{"compound": "CdTe", "space_group": "F-43m", "system": "perfect 60° dislocation, Burgers vector 1/2⟨110⟩, line along ⟨110⟩, glide plane (111), core structure: glide set, with a 5/7 ring and a single period, dipole array with cores 22 Å apart", "method": "DFT-r2SCAN", "remark": "not checked against measurements", "shortest Cd-Te bond (at the Cd core) [Å]": 2.78, "longest Cd-Te bond (at the Cd core) [Å]": 3.03, "Cd-Cd bond length (at the Cd core) [Å]": 2.65}
{"compound": "gas-phase dissociation SiMe2I2 → SiMe2I + I", "method": "ωB97M-V//ωB97X-D3(BJ)", "remark": "not checked against measurements", "bond dissociation energy at 0 K [eV]": 3.29}
{"compound": "Fe_Ga+H near the a-SiO2/a-InGaZnO4 interface (model 2)", "system": "4.1 Å from interface 1 on the amorphous InGaZnO4 side", "method": "HISS", "remark": "one site in one model; shallow levels aren't counted", "stable charge with the Fermi level at the VBM of amorphous InGaZnO4 [e]": 2, "stable charge with the Fermi level at the CBM of amorphous InGaZnO4 [e]": 1}
{"compound": "adsorbed ethanol on the bare (0001) surface of ruthenium", "system": "not dissociated, surface concentration 0.99E14 cm-2", "method": "rev-vdW-DF2", "remark": "the same calculation in r2SCAN+rVV10 missed its lab check", "adsorption energy (negative if bound) [eV]": -0.84}
{"compound": "interstitial H near the interface of amorphous Al2O3 on amorphous InGaZn4O7", "system": "1.7 Å into the amorphous InGaZn4O7 from interface 2, bonded to 1 O at charge +1, bonded to 2 Zn at charge -1, Fermi level at the VBM of amorphous InGaZn4O7, against H2 molecules", "method": "DFT-HSE06", "remark": "one site in one model; its depth differs with its charge; not checked against measurements", "formation energy (charge +1) [eV]": -2.87}
{"compound": "cubic W", "space_group": "No. 229", "system": "diffusion of interstitial S", "method": "DFT-r2SCAN", "remark": "not checked against measurements; the barrier differs much at the rougher settings that chose the path", "migration barrier for diffusion in three dimensions (without zero-point energy) [eV]": 0.21, "migration barrier for diffusion in three dimensions (with zero-point energy) [eV]": 0.19}
{"compound": "tetragonal Hg2Na3", "space_group": "No. 136", "system": "r2SCAN-relaxed structure", "method": "HSE06 + Boltzmann transport with a constant mean free path", "remark": "the same calculation in r2SCAN missed its lab check; so anisotropic that a polycrystal's value can lie far from the mean", "ordinary weak-field Hall coefficient at 295 K (negative if electron-like) (field along a) [×10⁻¹⁰ m³/C]": 1.51, "ordinary weak-field Hall coefficient at 295 K (negative if electron-like) (field along c) [×10⁻¹⁰ m³/C]": -17.3, "ordinary weak-field Hall coefficient at 295 K (negative if electron-like) (averaged over directions) [×10⁻¹⁰ m³/C]": -4.75}
{"compound": "MgSiO3 with an amorphous structure", "system": "reaction Si-O + NH3 → Si-NH2 + H-O of one molecule with one Si-O bond, single representative site, bond length 1.62 Å, nearest neighbors 4 O for the attacked Si and 1 Si and 3 Mg for the leaving O, whose other bonds lie at 80°, 128° and 139° to the breaking bond", "method": "transition-state theory on r²SCAN+rVV10", "remark": "not checked against measurements; a learned potential made the glass; other bonds change too; the search is unsure in glasses with a metal; the highest of 3 saddles; counted from a lower form of the glass; no tunnelling or back reaction", "log10 of the rate per bond in s⁻¹ (in equilibrium with the gas at 1 bar, 400 °C)": -15.3, "log10 of the rate per bond in s⁻¹ (in equilibrium with the gas at 1 bar, 900 °C)": -6.9}
{"compound": "RuCp2 adsorbed on a free monolayer of MoS2", "system": "not dissociated, surface concentration 0.72E14 cm-2", "method": "r²SCAN+rVV10", "net Bader charge on the adsorbate [e]": 0.03, "vacuum level shift on adsorption [eV]": -0.21}
{"compound": "In-Ga-O in the amorphous phase (In:Ga at. ratio 2:1)", "system": "O atom (bonded to 3 In; to 3 In and 1 Ga without the defect; 3.97 Å from the defect) at interstitial H (charge -1; as H on metal; nearest metals In at 1.9 Å, Ga at 2.4 Å, In at 2.6 Å, Ga at 2.9 Å and In at 3.0 Å)", "method": "HSE06 on r²SCAN geometries", "remark": "such values missed their lab check; a learned potential made the glass; usually not the lowest form at this charge", "quadrupole coupling C_Q of ¹⁷O [MHz]": 2.00}
{"compound": "hexagonal Co", "space_group": "No. 194", "system": "cleavage along a (0001) plane decorated with N interstitials, N areal density 4.78 nm⁻², i.e. 1 per 4 in-plane primitive cells, uncharged cell, interlayer spacing 1.98 Å at the cut", "method": "r²SCAN+rVV10 on rescaled PBEsol geometries", "remark": "not checked against measurements", "change in the rigid work of separation per N atom (from the pure crystal's) [eV]": -0.54, "peak traction (in rigid separation, estimated at PBEsol's peak opening) [GPa]": 35.2, "relative change in the peak traction (from the pure crystal's, estimated at PBEsol's peak opening) [%]": -4.5}
{"compound": "bare TiSi2 (001) substrate (C54 phase)", "system": "reacted CoCp(CO)2 (split into C5H5Co (on Si and Ti), CO (on Ti) and CO (on Si and Ti)), surface concentration Γ = 0.64 nm⁻²", "method": "r²SCAN on r²SCAN+rVV10 geometries", "remark": "the thin slab distorts; the surface is metastable, as it has a lower form; other products may be lower", "work function with the adsorbate [eV]": 4.06}